Crystal & Symmetry & Functional & Result \\
\hline
Rb2NaRhH6 & P-3m1, #164 & DFT-r2SCAN & H quadrupolar coupling constant CQ (absolute value) 0.067 MHz; highest-frequency H NQR line 0.053 MHz \\
PbYCuS3 & Pnma, #62 & DFT-r2SCAN & S 3p orbital occupancy per atom 4.8; barycentre of the filled part of the S 3p band referenced to the valence band edge Ev -2.90 eV \\
V4GaAl3 & C2/m & DFT-r2SCAN & normalized volume derivative of the magnetic moment, (V/M)(dM/dV) 3.38; hydrostatic bulk modulus 110 GPa \\
KEuPS4 & P2_1/m, #11 & r2SCAN+rVV10 & E_hull 0.0 meV/atom; cohesion energy 4.10 eV atom⁻¹; density 3.34 g/cm³ \\
Mo2Ni & I4/mmm, #139 & DFT-r2SCAN & reflectance dip wavelength 470 nm; R at the reflectance dip 61 % \\
Pd7SnBi2P2 & I4/mmm, #139 & DFT-r2SCAN & DOS at EF 0.33 per eV per atom \\
La6Au3N2 & I4/mmm, #139 & DFT-r2SCAN & average Bader charge of La 1.51 e; average Bader charge of Au -1.84 e; average Bader charge of N -1.76 e \\
SrPtCuGa5 & Imm2, #44 & DFT-r2SCAN & N(EF) with SOC 0.28 per eV per atom \\
Pd5PbSb & P4/mmm, #123 & DFT-r2SCAN & Sb 5s orbital occupancy per atom 1.5; occupied Sb 5s band centre relative to EF -10.69 eV; Sb 5p orbital occupancy per atom 3.3; occupied Sb 5p band centre relative to EF -4.47 eV \\
Mg4As2O & I4/mmm, #139 & DFT-r2SCAN & elastic tensor component C11 166 GPa; elastic tensor component C12 28.2 GPa; elastic tensor component C13 53.7 GPa; elastic tensor component C33 147 GPa; elastic tensor component C44 53.1 GPa; elastic tensor component C66 54.0 GPa \\
Pb3(AsO4)Br3 & R3m, #160 & r2SCAN shifted to the HSE06 gap + SOC & ordinary refractive index at 589 nm 2.18; refractive index along the c axis at 589 nm 2.04 \\
ordered ZnSn0.5Si0.5N2 & I-4, #82 & GW (G₀W₀@r2SCAN) & theoretical min. direct gap 3.06 eV; quasiparticle renormalization factor Z at the VBM 0.77; quasiparticle residue at the bottom of the conduction band 0.81; theoretical band gap with SOC 2.95 eV; theoretical Eg^dir (with SOC) 3.06 eV \\